Simulation summary

Q: What does r²SCAN give for AlInPd$_{2}$Ba in P4/nmm?
A: The formation energy is -0.71 eV per atom.

Task: estimate the HSE06 result for PdBaO$_{3}$ in C2/m.
Answer: formation energy -1.45 eV per atom

Task: estimate the HSE06 result for Zr2S3 in C2/m (remark: doubtful: it includes the strain energy of another functional's geometry).
Answer: formation energy -1.81 eV per atom

Task: estimate the r²SCAN result for GaIn$_{3}$B$_{4}$As$_{6}$Sb$_{2}$ in P1.
Answer: formation energy 0.08 eV per atom

Q: What does BLYP give for Zr2Ta2Rh in I4/mmm (remark: doubtful: it includes the strain energy of another functional's geometry)?
A: The formation energy is -0.34 eV per atom.

Task: estimate the MS-B86bl result for AlPdTi in P6$_{3}$/mmc (remark: doubtful: it includes the strain energy of another functional's geometry).
Answer: formation energy -0.74 eV per atom

Task: estimate the r²SCAN result for Nb$_{3}$Ta$_{5}$N$_{6}$ in C2/m.
Answer: formation energy -1.08 eV per atom

Task: estimate the HSE06 result for a sheet of Sn$_{2}$CaBr$_{6}$ in C2/m (1L nanosheet) (remark: doubtful: it includes the strain energy of another functional's geometry).
Answer: formation energy -1.31 eV per atom